Simulation summary

a Si vacancy near the interface of SiO2 on the polar faces of 4H-SiC (model 3), 5.8 Å into the 4H-SiC from interface 1, the Si face, (0001), of 4H-SiC against SiO2, at a site bonded to 4 C
functional: TASK
remark: one site in one model; the defect moves or rebonds away from this site; includes a wider rearrangement of the stack; the same calculation in HSE06 missed its lab check
ε(+2/+1) − E_VBM, 4H-SiC: 1.10 eV
ε(+1/0) − E_VBM, 4H-SiC: 1.86 eV